Simulation summary

Task: estimate the ωB97M-V//r2SCAN+rVV10 with a CCSD(T) cluster correction result for the reaction O-AlMe(OiPr)* + NH3 → O-Al(NH2)(OiPr)* + CH4 (co-reactant's ligand exchange; following O-H* + AlMe2(OiPr) → O-AlMe(OiPr)* + CH4; the grafted Al is bonded to one O and one OH of the surface) on silanol-terminated SiO<sub>2</sub>(101) in the α-cristobalite structure, α<sub>OH</sub> = 4.9 OH/nm² (single silanols only) (in-plane supercell area 1.63 nm²) (remark: r2SCAN+rVV10 missed its lab check on barriers).
Answer: activation barrier (from the adsorbed state) 1.82 eV, transition-state energy (relative to the separated reactants) 1.01 eV and reverse barrier (from the adsorbed products) 1.86 eV